First-principles data

When Rh2S3 (Pbcn) is calculated with r²SCAN, the mean Bader basin volume (Rh) is 14.0 Å³ and the mean Bader basin volume (S) is 16.9 Å³. We ran r2SCAN+rVV10 on monoclinic BaAuScTe₃ (P2₁/m) and found that its elastic constant (C46) is -2.5 GPa.